First-principles data

crystal; case; method; remark; result
amorphous Si2N2O surface bearing 1.7 NH2 groups, 3.4 OH groups and 3.4 NH groups per square nanometer; etch step (*N)(*O)2Si(NH2) + HCl(g) → (*N)(*O)SiCl(NH2) + *OH (HCl breaking the Si-O back bond), at the Si that starts bonded to O at 1.63, O at 1.64, N at 1.71 and N at 1.72 Å, whose 1.63 Å bond breaks, 1.18 nm² cell; r²SCAN+rVV10; "one patch of a glass that a learned potential made; one site of one small amorphous model; the saddle covers only a later part of the step; the surface is metastable, as it has a lower form"; "change in the slab's outward dipole per simulation cell on going from the unreacted surface to the saddle point -0.28 e Å; partial atomic charge (Hirshfeld) of the reacting O in the transition structure -0.19 e; partial atomic charge (Hirshfeld) of the reacting Si in the transition structure 0.51 e; partial atomic charge (Hirshfeld) of the reacting Cl in the transition structure -0.18 e; partial atomic charge (Hirshfeld) of the reacting H in the transition structure 0.16 e"
Ga on Hf's site near the interface of amorphous HfO2 on amorphous InGa3Zn2O8; 6.1 Å into the amorphous HfO2 from interface 1, at a site bonded to 7 O; r²SCAN; "one site in one model; a metastable level in HSE06; the glass itself may hold the carrier; the same calculation in HSE06 missed its lab check"; thermodynamic transition level ε(0/-1) relative to the valence band maximum of amorphous InGa3Zn2O8 0.56 eV
a-HfO2 surface at a coverage of 6.7 OH/nm²; band of the symmetric C-H stretch of CH3 bonded to Si (3 modes per cell) at the reacting site after the step O-H* + SiMe3(NMe2) → O-SiMe3* + HNMe2, 1.2 nm² cell; GGA-PBEsol; "not checked against measurements; one small patch, and a learned potential made the glass; the product may have lower forms"; out-of-plane IR intensity per cell 3.3 km/mol
oxygen-vacancy–hydrogen complex near the interface of an amorphous HfO2 film on amorphous Al2O3; 5.0 Å into the amorphous Al2O3 from interface 1; r²SCAN; "one site in one model; the passivant doesn't stay bonded at the defect; its depth differs with its charge; this method missed its lab check"; "O–H separation at charge state +3 0.974 Å; harmonic-approximation O-H stretch wavenumber ν̃ at q = +3 3596 cm⁻¹; anharmonic O-H stretch wavenumber, charge state +3 3394 cm⁻¹; harmonic ν̃(O–D) for defect charge +3 2618 cm⁻¹; ν_anh(O-D), charge +3 2511 cm⁻¹"
α-cristobalite SiO2 (101) with a trimethylsiloxy grafting density of 2.4 nm⁻² and a surface OH density of 2.4 nm⁻²; "N atom (in a molecule with no bond to the surface; bonded to 2 C and Hf; one of 3 alike) of intact adsorbed HfCp(NMe2)3, coverage 0.61 per nm²"; PBEsol ΔSCF on r²SCAN+rVV10 geometries; "not checked against measurements; one of several forms of this termination"; N 1s core-level shift (CLS) vs. N bonded to 2 C and Hf in gas-phase CpHf(NMe2)3, averaged over 3 such atoms -0.80 eV
amorphous phase of GeSe2; one Ne atom, at one cell's lowest site, centred 3.36 Å from the nearest atom of the undisturbed glass, closest contact Ne to Se 3.37 Å; PBE0-D3(BJ) on r²SCAN+rVV10 geometries; "not checked against measurements; a learned potential made the glass"; energy of solution from the gas phase (negative if energetically favourable) -0.07 eV
an N vacancy with added H and F near the interface of Si3N4 on Si(001); 0.1 Å into the Si from interface 1; HISS; "one site in one model; not checked against measurements"; "ΔE_rxn for passivation against H2 and F2 molecules at a mid-gap E_F of Si (negative exothermic) -6.01 eV; passivation reaction energy (negative if exothermic) from HF (Fermi level at mid-gap of Si) -2.97 eV"
unmodified platinum (111); ordered monolayer of the amine C6H7N (R-NH2 → RNH2*, R = phenyl), 5 molecules per nm², 2 per cell; optB88-vdW on rev-vdW-DF2 geometries; "not checked against measurements; not every molecule is bonded to the surface"; per-molecule reaction energy ΔE_r (from the uncoated surface and gaseous reactant, ΔE_r < 0 favorable) -1.19 eV
Cl-covered Si0.5Ge0.5(100) surface (2×1, 1 Cl on each dimer atom); "etch step (*Ge)2SiCl2 + H(g) → (*Ge)SiHCl2 + *Ge• (H• breaking the Si-Ge back bond, from the Si side; once the site has reacted with 1 Cl2), at a site with one Si that starts bonded to Cl at 2.03, Cl at 2.09, Ge at 2.37 and Ge at 2.43 Å, whose 2.43 Å bond breaks, 1.22 nm² cell"; r²SCAN+rVV10; "includes the strain of a crowded layer; one random arrangement of the alloy; the saddle may be that of another motion; so low a frequency is only rough"; lower limit of the transition-state imaginary vibrational frequency 123 cm⁻¹
theta-alumina; H interstitial defect (H_{i}), charge -1, Cs symmetry, local vibrational mode: the 3rd highest of 3, a bend or wag of H across its bonds to Al and Al; HSE06 at r²SCAN's lattice; -; harmonic vibrational frequency 1227 cm⁻¹
reactant complex of the gas-phase protolysis Pt(MeCp)(CH3)2Cl + HCl → Pt(MeCp)(CH3)Cl2 + CH4; singlet; ωB97X-D3(BJ); -; "d(Pt–C) for the bond broken by the reaction 2.05 Å; Mayer bond order of the Pt–C bond broken in the reaction 0.94; d(H–Cl) for the bond broken by the reaction 1.31 Å; Mayer bond order of the H–Cl bond broken in the reaction 0.88; separation of the platinum and chlorine atoms between which the reaction forms a bond 3.99 Å; Mayer bond order (MBO) of the Pt–Cl bond created during the reaction 0.05"
bare germanium (001) surface with a 2×1 reconstruction; band of the symmetric C-H stretch of CH3 bonded to Si (one mode per cell) at the reacting site after the step SiH3CH3(g) → SiH2CH3* + H* (at the two atoms of one dimer (bare Ge and bare Ge)), 2.6 nm² cell; rev-vdW-DF2; "not checked against measurements; the product may have lower forms"; out-of-plane IR intensity per cell 0.0 km/mol
the gas-phase insertion SiCl(CH3)3 + SiF2 → CH3Si(CH3)2SiClF2; -; transition-state theory with Eckart tunneling on ωB97M-V//ωB97X-D3(BJ); "this method missed its lab check on rates; may be far slower at low pressure"; "log10 per-collision reaction probability (HPL, 100 °C) -16.0; log10 per-collision reaction probability (HPL, 200 °C) -13.8; log10 per-collision reaction probability (HPL, 300 °C) -12.3; log10 per-collision reaction probability (HPL, 400 °C) -11.3"
gaseous YCl3(PH3); name: trichloro(phosphine)yttrium; G0W0@ωB97X-D3(BJ)//ωB97X-D3(BJ); not checked against measurements; "binding energy of occupied level 7 counted down from the HOMO, degenerate levels counted once 22.8 eV; binding energy of occupied level 8 counted down from the HOMO, degenerate levels counted once 23.6 eV; binding energy of occupied level 9 counted down from the HOMO, degenerate levels counted once 23.8 eV; binding energy of occupied level 10 counted down from the HOMO, degenerate levels counted once 33.3 eV"
sphalerite (zinc sulfide); Sr substitutional on Zn (Sr_{Zn}); DD-RSH-CAM; -; "q_max (stable charge states) 1 e; lowest thermodynamically stable charge state 0.00 e"
amorphous As2Se3; one He atom, at one cell's bottleneck, centred 2.32 Å from the nearest atom of the undisturbed glass, closest contact He to As 2.68 Å; r²SCAN+rVV10; "not checked against measurements; a learned potential made the glass"; "permeation barrier (highest point on the lowest-barrier path through the glass, relative to the free gas) 0.43 eV; E_a for diffusion (highest transition state on the easiest route through the glass vs. the most stable site) 0.43 eV; ZPE correction to the permeation barrier 0.04 eV"